r2SCAN+rVV10 run on zinc blende AlN with Si on 4.17% of the cation sites and C on 4.17% of the anion sites, stress-free, one quasi-random Al46Si2C2N46 cell finished: effective coordination number of C = 3.8, mean bond length of C = 1.881 Å